Simulation summary

Ru_i diffusion in 4H-SiC (path: the lowest for long-range travel within one plane, charge 0) was studied in GGA-PBEsol (remark: a rival form or path lies close; not checked against measurements), where its lowest principal value of the migration dipole tensor, P_saddle − ⟨P_ground⟩ with the ground state averaged over its orientations (positive when it dilates the lattice) equals -8.6 eV, its second-largest eigenvalue of the migration dipole tensor P_sad − ⟨Pgs⟩, ground state averaged over its orientations, positive sign for dilation equals 2.5 eV and its largest eigenvalue of ΔPij = Pij(saddle) − ⟨Pij(ground state)⟩ averaged over orientations (positive for lattice expansion) equals 23.4 eV.
Mn migration by the interstitial mechanism in monoclinic HfO2 (space group P21/c) (path: the lowest for long-range travel along one line, charge +2) was studied in GGA-PBEsol (remark: a change of spin could lower the barrier; the supercell may bias an open shell's anisotropy; not checked against measurements), where its lowest principal value of the migration dipole tensor, P_saddle − ⟨P_ground⟩ with the ground state averaged over its orientations (positive when it dilates the lattice) equals 1.1 eV, its second-largest eigenvalue of the migration dipole tensor P_sad − ⟨Pgs⟩, ground state averaged over its orientations, positive sign for dilation equals 8.2 eV and its largest eigenvalue of ΔPij = Pij(saddle) − ⟨Pij(ground state)⟩ averaged over orientations (positive for lattice expansion) equals 19.1 eV.